The initial uptake of bis(cyclopentadienyl)nickel with no inhibitor on clean TiN(100) versus NH₂/NH-terminated amorphous Si₃N₄ (4.3 and 4.3 nm⁻², respectively) (precursor partial pressure 10 Pa) was studied in transition-state theory on optB88-vdW//r2SCAN+rVV10 (no better than guessing on published processes) (remark: r2SCAN+rVV10 missed its lab check on sticking probabilities; first steps on ideal surfaces, not a film's selectivity; one patch of a glass that a learned potential made; the slab has a lower form; this approach missed its lab check on selectivity; uptake on Si3N4 may be too low; uptake on TiN(100) may be too high), where its log₁₀(r(TiN(100))/r(Si₃N₄)), T = 150 °C equals 10.1, its log₁₀(r(TiN(100))/r(Si₃N₄)), T = 250 °C equals 9.4 and its log₁₀(r(TiN(100))/r(Si₃N₄)), T = 350 °C equals 8.9.